Simulation summary

Within HSE06 ΔSCF on r2SCAN+rVV10 geometries, a surface O atom (bonded to 3 Hf, and to Ge of the adsorbate; 1.0 Å below the adsorbate-free surface's top heavy atom) beside intact adsorbed GeCl4 on OH-terminated m-HfO2(-111) (terminal OH: 2.3 nm⁻², bridging OH: 2.3 nm⁻²) (areal coverage of 0.76 per square nanometer) (remark: its lab check passed, but had no case like this; at best metastable, as a reacted form is lower) is found to have an O 1s binding energy (referenced to the vacuum level of the adsorbate-free surface, calibrated to one measured line) of 535.58 eV and a XPS chemical shift of O 1s from the substrate component of 0.38 eV.
Within HSE06 ΔSCF on r2SCAN+rVV10 geometries, a surface O atom (bonded to H and 2 Zr; donating an H bond to S; 0.1 Å above the adsorbate-free surface's top heavy atom) beside reacted MeSH (split into CH3S (on Zr) and H (on O)) on bare monoclinic ZrO2(-111) (coverage 0.75 per nm²) (remark: its lab check passed, but had no case like this; other products may be lower) is found to have an O 1s binding energy (referenced to the vacuum level of the adsorbate-free surface, calibrated to one measured line) of 536.51 eV and a XPS chemical shift of O 1s from the substrate component of 1.33 eV.
Within HSE06 ΔSCF on r2SCAN+rVV10 geometries, a surface O atom (bonded to H and 2 Zn; donating an H bond to O; 0.1 Å above the adsorbate-free surface's top heavy atom) beside intact adsorbed C2H4 on hydroxylated wurtzite ZnO(0001), with 5.6 bridging OH per nm² (coverage 0.92 per nm²) (remark: the slab has an unscreened polarization field; the slab's own field lowers the top's lines by roughly 0.2 eV against the substrate's; a bond of the surface opens) is found to have an O 1s binding energy (referenced to the vacuum level of the adsorbate-free surface, calibrated to one measured line) of 533.73 eV and a XPS chemical shift of O 1s from the substrate component of 0.61 eV.
An O atom (bonded to C, and to Al of the surface) of intact adsorbed CO2 on amorphous Al2O3 with 7.2 F per nm² (coverage 0.90 per nm²) was studied in HSE06 ΔSCF on r2SCAN+rVV10 geometries (remark: its lab check passed, but had no case like this; one small patch, and a learned potential made the glass; the surface is metastable, as it has a lower form), where its O 1s binding energy (referenced to the vacuum level of the adsorbate-free surface, calibrated to one measured line) equals 542.51 eV and its XPS chemical shift of O 1s from the substrate component equals 4.79 eV.
Within HSE06 ΔSCF on r2SCAN+rVV10 geometries, an O atom (in C5HCuF6O2; bonded to C and Cu; one of 2 alike) of the adsorbed product of the step O-H* + Cu(hfac)2 → O-Cu(hfac)* + Hhfac on α-cristobalite SiO2(101) with 4.9 single silanols per nm² (coverage 0.61 per nm²) (remark: its lab check passed, but had no case like this; the product may have lower forms) is found to have an O 1s binding energy (referenced to the vacuum level of the adsorbate-free surface, calibrated to one measured line) of 538.82 eV and a XPS chemical shift of O 1s from the substrate component of 0.87 eV.